Calculated properties

crystal; symmetry; system; theory; remark; result
non-crystalline In–Ga–Zn oxide with [In]:[Ga]:[Zn] = 1:1:4; -; "O atom (neighbours Zn at 1.93 Å (which has 4 O), Zn at 1.95 Å (4 O), Zn at 1.95 Å (4 O), Zn at 2.31 Å (5 O); 2.36 Å from the defect) with the most spin in its sphere at interstitial H (charge 0; as H on metal; nearest metals Zn at 1.8 Å, Zn at 2.0 Å, In at 2.4 Å, Zn at 2.6 Å and In at 3.0 Å)"; HSE06 on r²SCAN geometries; "a learned potential made the glass; the structure isn't a minimum in HSE06; this form is never the stable one in HSE06"; "Fermi contact coupling A_iso of ¹⁷O -27.0 MHz; ¹⁷O HFC tensor principal value of least magnitude 16.0 MHz; oxygen-17 principal hyperfine parameter A of intermediate magnitude 16.0 MHz; largest-magnitude principal value of the ¹⁷O hyperfine tensor -115 MHz"
the reaction AlBrI2* → AlBrI* + I* on Al-terminated Al3Ti(110); -; -; harmonic transition-state theory on rev-vdW-DF2; this method missed its lab check on barriers; "log10 k_fwd (s⁻¹) at 200 °C 12.1; log10 k_fwd (s⁻¹) at 300 °C 12.2; log10 k_fwd (s⁻¹) at 400 °C 12.2; log10 k_b (s⁻¹ per site, unit coverages) at 300 °C 11.9; reactive sticking coefficient at 300 °C (log10) 0.0"
Al7ScN8; #8; Na at an interstitial site, atomically ordered alloy; HSE; "a lower state may be missing; the carriers may be the host's own; this method missed its lab check on levels"; spectral width of the emission at T = 300 K (h⁺ capture, initial q = 0) 0.71 eV
hydrogen-passivated (2×1) reconstruction of the silicon (001) surface, outside the reaction site; -; reaction CH3* + H* → CH4(g) (recombinative desorption) at the two atoms of one dimer (Ge-CH3 and Ge-H), 2.36 nm² supercell; ωB97M-V//r²SCAN+rVV10 with a CCSD(T) cluster correction; not checked against measurements; "reaction energy with products at infinite separation 1.26 eV; ΔE_r to the adsorbed product state, prior to desorption 1.07 eV; energy required to desorb the gaseous product 0.19 eV"
SiO2 on strained Si0.75Ge0.25(001), lattice-matched in-plane to Si; -; Si dangling bond (backed by two Si and one Ge, a centre of the Pb family) near the interface, 0.9 Å into the Si0.75Ge0.25 from interface 1, total charge +1, reaction: Si-H → bare Si + H in a nearby bond; HSE; "one path at one site in one model; more than one step, with one saddle converged; this method missed its lab check"; energy of the transition state relative to the neutral passivated site alone and a hole at the valence edge of Si0.75Ge0.25 2.71 eV
surface reaction Ta(NH2)Cl3(a) → Ta(NH)Cl3(a) + H(a) on the N termination of ε-TaN(10-11); -; -; optB88-vdW//rev-vdW-DF2; "the same calculation in rev-vdW-DF2 missed its lab check; the saddle is mainly another motion than the bond's breaking; further bonds break past the saddle"; E_a from the adsorbed reactant 0.92 eV
the reaction CC(O)CHC(CF2)O* → CHC(CF2)O* + CCO* on Cu(111); -; -; rev-vdW-DF2; a lower path, on which other bonds change too, may exist; "d_TS(C–C) of the breaking bond 2.06 Å; ν_imag of the transition state (magnitude, slab frozen) 371 1/cm; net adsorbate charge at the transition state from Bader analysis -1.51 e; ΔZPE‡ (forward) -0.08 eV"
gaseous V(SMe)4; -; -; PBE0-D3(BJ); -; "dipole moment μ 0.01 D; orbital energy of the HOMO -6.55 eV; calculated HOMO–LUMO gap 3.86 eV; vibrational zero-point energy 410.8 kJ/mol; standard molar entropy S°_m(298 K) 546 J/(mol K); harmonic wavenumber of the most intense infrared absorption 464 1/cm"
interstitial H near the interface of amorphous HfO2 on amorphous SiO2; -; 2.1 Å into the amorphous SiO2 from interface 1, bonded to 1 O at charge +1, bonded to 1 Hf + 1 Si at charge -1; HISS; "one site in one model; not converged with the cell's size; its depth differs with its charge; the same calculation in HSE06 missed its lab check"; thermodynamic transition level ε(+1/-1) relative to the valence band maximum of amorphous HfO2 4.43 eV
clean surface of InGaZnO4 in the amorphous phase; -; "surface O atom (bonded to Ga, and to C of the adsorbate; 0.2 Å above the adsorbate-free surface's top heavy atom) beside intact adsorbed CO, θ = 0.86 nm⁻²"; HSE06 ΔSCF on r²SCAN+rVV10 geometries; "its lab check passed, but had no case like this; one small patch, and a learned potential made the glass; a bond of the surface opens"; "O 1s core ionization energy (relative to the vacuum level of the surface with no adsorbate, calibrated using one experimental peak) 537.12 eV; O 1s CLS relative to the substrate component 1.07 eV"
gas-phase dissociative electron attachment e⁻ + CoCp(CO)(PH3) → Co(CO)(PH3) + Cp⁻; -; -; ωB97M-V//ωB97X-D3(BJ); not checked against measurements; thermodynamic threshold energy at 0 K 1.45 eV
the reactant complex of the gas-phase reaction Si(CH3)2(N(CH3)2)2 + cyclo[NHSiH2NHSiH2] → Si(CH3)2(N(CH3)2)(cyclo[NSiH2NHSiH2]) + HN(CH3)2; -; "singlet; second reactant: a molecular model of a silazane ring of two Si; surface modeled: silicon nitride"; r²SCAN-D4//ωB97X-D3(BJ); "not checked against measurements; a structure keeps a stray imaginary mode"; ΔH_298 with respect to the isolated reactants -22.8 kJ/mol
rutile stannic oxide; -; Si dopant on a Sn site, charge 0, atom: Sn with 6 O at 2.04 to 2.11 Å, 3.1 Å from the defect; r²SCAN; -; "ground-state partial charge on tin from Bader analysis 2.56 e; shift in the QTAIM atomic charge of Sn from its value in the defect-free crystal -0.02 e"
zinc-blende indium(III) arsenide; -; Si dopant on an In site, q = +1, defect density 1×10²⁰ cm⁻³, without phonon-carrier scattering; PBEsol (partly with r²SCAN force constants) + T-matrix and Boltzmann transport; "the same calculation in r2SCAN missed its lab check on dopants that give free carriers; the defect's scattering is probably a little low; the host's gap nearly or wholly closes in this functional"; "mean phonon scattering rate at 0.5 THz due solely to defect-induced IFC changes 0.032 ns⁻¹; mean phonon scattering rate at 1 THz due solely to defect-induced IFC changes 1.7 ns⁻¹; mean phonon scattering rate at 1.5 THz due solely to defect-induced IFC changes 31 ns⁻¹; mean phonon scattering rate at 2 THz due solely to defect-induced IFC changes 48 ns⁻¹"
(0001)-oriented wurtzite AlN between short-circuited aluminum-terminated NiAl(001) electrodes; -; thickness = 8 cation planes, misfit strain applied to the CsCl-type NiAl electrodes, abrupt interfaces and a single domain assumed; PBEsol with a finer k-mesh on r²SCAN+rVV10 geometries; "the same calculation in r2SCAN+rVV10 missed its lab check; the electrode is strained by up to 6.0%; includes any change in the interface's bonding"; change in the interfacial barrier E_C − E_F on ferroelectric switching (P away from minus toward the electrode) -0.85 eV
bcc Ta Σ3[1-10](441)/(225) ATGB; -; -; r²SCAN; "a lower structure may exist; may depend on the cell's size"; r_min(Ta–Ta) 2.58 Å
sinoite (disilicon dinitride oxide); -; Li dopant on a Si site, optimal growth conditions for doping, Li at -1.67 eV and Si at -1.6 eV on a chemical-potential scale where the pure elements are 0; r²SCAN with HSE06 band edges; "an unsure finite-size correction; not checked against measurements"; "E_f(q = +3, E_F = E_VBM) 5.79 eV; E_f(q = -3, E_F = E_VBM) 15.74 eV"
beta-Ga2O3; C2/m; interstitial C, net spin 0 μB at charge +4 and 1 μB at charge +3; r²SCAN; "one charge is never the lowest (negative U); this method missed its lab check"; "(4+/3+) defect level above the top of the valence band 1.73 eV; (4+/3+) defect level below the bottom of the conduction band 1.29 eV"
CaF2; Fm-3m; Na on Ca's site, in its lowest form at each charge; HSE; not checked against measurements; "(+/0) defect level above the top of the valence band 0.72 eV; dε(+1/0)/dP, referenced to the VBM -16 meV/GPa; pressure coefficient of the (+1/0) transition level relative to the conduction band, as depth below the CBM 92 meV/GPa"
V_O in an Mo(110)/a-SiO2/Mo(110) stack with 1.8 extra O atoms per nm²; -; in a-SiO2, 8.1 Å from the outermost atomic plane of the electrode at interface 1, coordinated by 2 Si, 8.9×10¹³ cm⁻²; HSE; one site in one model; "charge state at the electrode Fermi level 0.00 e; electrons donated by the defect to the electrode (Bader) 0.01; shortest Si-Si distance across the vacancy 2.44 Å"
(101)-oriented α-cristobalite SiO2 with a single-silanol surface concentration of 4.9 × 10¹⁴ cm⁻²; -; "C atom (in C10H25HfN2O; bonded to 2 H, N and C; one of 2 alike) of the adsorbed product of the step O-Hf(NEtMe)3* + tBuOH → O-Hf(NEtMe)2(OtBu)* + HNEtMe (earlier: Hf(NEtMe)4 binds at O-H and loses NEtMe as HNEtMe), θ = 0.61 nm⁻²"; PBEsol ΔSCF on r²SCAN+rVV10 geometries; "not checked against measurements; the product may have lower forms"; shift in C 1s core binding energy relative to carbon attached to 2 H, N and another C in Hf(NMeEt)4 gas -0.28 eV
H-transfer step from adsorbed CH3OH to the W(110) surface, CH3OH* → CH3O* + H*; -; -; RPBE//rev-vdW-DF2; not checked against measurements; reaction energy for separately adsorbed reactants and products -1.22 eV
CH3C(O)2CHC(CH3)O adsorbed on the Ir (111) facet; -; -; RPBE//rev-vdW-DF2; the same calculation in rev-vdW-DF2 missed its lab check; energy of formation from CH4(g), H2O(g) and H2(g) 7.53 eV
Sc(N(CH3)2)3 adsorbed on Sc/Si-terminated ScSi(010) (axes c < a < b); -; -; rev-vdW-DF2; the program warned about an electronic state; "ΔZPE of adsorption 0.01 eV; q_Bader(ads) -0.63 e; Δφ on adsorption at 1.6 nm² per adsorbate -0.34 eV; maximum harmonic vibrational wavenumber of the adsorbate 3038 1/cm"
HZO; #7; Ge interstitial migration, an ordered alloy, path: the lowest for long-range travel along one line, charge +4; GGA-PBEsol; not checked against measurements; migration barrier 2.27 eV
adlayer of tmeda on Si-terminated NiSi2(111); -; 1.54 nm² cell, tmeda: tetramethylethylenediamine; rev-vdW-DF2; not checked against measurements; "ΔE_ads per adsorbate (mean, 0.7 nm^-2, negative = exothermic) -1.57 eV; ΔE_ads per adsorbate (mean, 1.3 nm^-2, negative = exothermic) -1.42 eV; ΔE_ads per adsorbate (mean, 2.6 nm^-2, negative = exothermic) -1.24 eV"
gaseous LuH3; -; name: lutetium trihydride; ωB97M-V//ωB97X-D3(BJ); -; "cation relaxation energy (E_rearranged − E_neutral geometry) -2.23 eV; change in anion energy upon geometry optimization from the neutral structure -0.36 eV"
C; Fd-3m; Ga on C's site, in its lowest form at each charge; DD-r²SCAN; -; "(+/0) defect level above the top of the valence band 0.19 eV; dε(+1/0)/dP, referenced to the VBM 0 meV/GPa; pressure coefficient of the (+1/0) transition level relative to the conduction band, as depth below the CBM 5 meV/GPa"
CH3Cl(ads) → CH3(ads) + Cl(ads) on NiAl(110) with mixed Al/Ni termination; -; -; rev-vdW-DF2; -; "d_TS(C-Cl), breaking bond 2.53 Å; ν_imag of the transition state (magnitude, slab frozen) 218 1/cm; net adsorbate charge at the transition state from Bader analysis -0.55 e; ΔZPE‡ (forward) -0.13 eV"
the reaction SiHI2* → SiHI* + I* on Si-terminated ZrSi2(021) (axes c < a < b); -; -; rev-vdW-DF2; not checked against measurements; reaction energy for separately adsorbed reactants and products -0.88 eV
diamond cubic silicon; #227; lattice vacancy, lowest-energy structure taken separately for each charge; r²SCAN; one charge would lose its carrier to a band; "(2+/+) defect level above the top of the valence band -0.09 eV; dε(+2/+1)/dP, referenced to the VBM -23 meV/GPa; pressure coefficient of the (+2/+1) transition level relative to the conduction band, as depth below the CBM 6 meV/GPa"
native oxide of tungsten, modeled as amorphous WO3 with 4.1 OH per nm²; -; "reaction C3H9OSi* + H2 → C3H10OSi + H* at a full inhibitor layer of (dimethylamino)trimethylsilane (bound by SiMe3(NMe2) + H* → SiC3H9* + C2H7N; 2.7 per nm²), 1.46 nm² slab cell, gas phase at 10 Pa"; transition-state theory on optB88-vdW//r²SCAN+rVV10; "r2SCAN+rVV10 missed its lab check on layers' densities and losses; one patch of a glass that a learned potential made; with estimated vibrations"; log k (base 10, k in s⁻¹) for the surface reaction from the adsorbed state at 250 °C -12.6